Calculated properties

1. a-InGaZnO4 (low density, 5.24 g/cc), In atom (neighbours O at 2.10, 2.14, 2.16, 2.21, 2.32 and 2.33 Å; nearest metal In at 3.09 Å; 4.49 Å from the defect) at an O vacancy holding two H (charge +1; as two H on metals; the missing O was bonded to 2 In and 2 Zn; nearest metals In at 2.0 Å, In at 2.2 Å, Zn at 2.2 Å, Zn at 2.3 Å and Ga at 3.4 Å): LAK on r²SCAN geometries (remark: a learned potential made the glass; this form is never the stable one in HSE06) s-like net spin within the atom's PAW radius -0.001 electrons, l = 1 projected spin population in the atom's PAW augmentation sphere 0.001 electrons, d component of the site-projected spin magnetisation (PAW sphere) 0.004 electrons